Computed values

compound & case & theory & remark & result \\
\hline
single Hf atom on suspended single-layer InSe with one V_Se in the top face & adsorbed from above, 63-atom sheet supercell & HSE06+rVV10 on r2SCAN+rVV10 geometries & - & highest filled level relative to the vacuum (on the atom's side) -5.40 eV; lowest empty level relative to the vacuum (on the atom's side) -3.95 eV \\
V single atom on pristine 1H-phase MoSe$_{2}$ monolayer, free-standing & adsorption geometry, 81-atom sheet under periodic boundary conditions & r2SCAN+rVV10 & - & highest filled level relative to the vacuum (on the atom's side) -4.30 eV; lowest empty level relative to the vacuum (on the atom's side) -3.69 eV \\
one Ti atom on suspended single-layer 1H-WSe$_{2}$ with a pair of neighbouring V_Se in the upper face & adsorbed from above, 79-atom sheet supercell & r2SCAN+rVV10 & - & highest filled level relative to the vacuum (on the atom's side) -5.04 eV; lowest empty level relative to the vacuum (on the atom's side) -3.99 eV \\
single Zn atom on free-standing ML 1T-HfS$_{2}$ with a top-bottom S vacancy pair at the shortest possible separation & adsorption geometry, 46-atom sheet under periodic boundary conditions & HSE06+rVV10 on r2SCAN+rVV10 geometries & the spin state depends on the k-mesh & highest filled level relative to the vacuum (on the atom's side) -4.96 eV; lowest empty level relative to the vacuum (on the atom's side) -4.65 eV \\
lone Ni atom on a substrate-free h-BN monolayer with a four-atom hole left by taking out one B and its three nearest neighbours & adsorption geometry, 68-atom sheet under periodic boundary conditions & HSE06+rVV10 on r2SCAN+rVV10 geometries & - & highest filled level relative to the vacuum (on the atom's side) -5.03 eV; lowest empty level relative to the vacuum (on the atom's side) -1.94 eV \\
one Cr atom on free-standing pristine monolayer 1T-PtSe2 & where it lands, in a periodic sheet of 48 atoms & HSE06+rVV10 on r2SCAN+rVV10 geometries & - & highest filled level relative to the vacuum (on the atom's side) -4.91 eV; lowest empty level relative to the vacuum (on the atom's side) -3.97 eV \\
one Ta atom on free-standing monolayer 1H-MoS2 with two neighbouring empty S columns & where it lands, in a periodic sheet of 77 atoms & r2SCAN+rVV10 & - & highest filled level relative to the vacuum (on the atom's side) -5.34 eV; lowest empty level relative to the vacuum (on the atom's side) -4.92 eV \\
Ir single atom on a free-standing 1H-MoTe$_{2}$ monolayer with a single O-for-Te substitution in the top Te layer & adsorbed from above, 63-atom sheet supercell & r2SCAN+rVV10 & - & highest filled level relative to the vacuum (on the atom's side) -4.71 eV; lowest empty level relative to the vacuum (on the atom's side) -4.29 eV \\
Co single atom on free-standing 1L h-BN with a four-atom vacancy cluster (one N plus three neighbours) whose 6 rim atoms are substituted by O & adsorption geometry, 68-atom sheet under periodic boundary conditions & HSE06+rVV10 on r2SCAN+rVV10 geometries & - & highest filled level relative to the vacuum (on the atom's side) -3.54 eV; lowest empty level relative to the vacuum (on the atom's side) -1.67 eV \\
one Au atom on a free-standing trigonal-prismatic (1H) WS$_{2}$ monolayer lacking one S atom in the upper face and the S atom directly beneath it & adsorption geometry, 79-atom sheet under periodic boundary conditions & r2SCAN+rVV10 & - & highest filled level relative to the vacuum (on the atom's side) -4.72 eV; lowest empty level relative to the vacuum (on the atom's side) -4.27 eV \\
single Nb atom on suspended single-layer 1H-WS$_{2}$ with one V_S in the top face & adsorbed from above, 80-atom sheet supercell & r2SCAN+rVV10 & - & highest filled level relative to the vacuum (on the atom's side) -4.76 eV; lowest empty level relative to the vacuum (on the atom's side) -3.84 eV \\
free-standing monolayer 1T-PtSe2 with one Se vacancy in the upper face & 47-atom periodic supercell & HSE06+rVV10 on r2SCAN+rVV10 geometries & - & highest filled level relative to the vacuum (upper face) -5.93 eV; lowest empty level relative to the vacuum (upper face) -4.52 eV \\